First-principles data

1. AuInH4 (Cmmm), at 4.5 GPa: PBE+D3(BJ) mass per unit volume 8.398 g/cm³, average nearest-neighbor distance 1.845 Å, average In-site bond length (10 nearest neighbors) 2.546 Å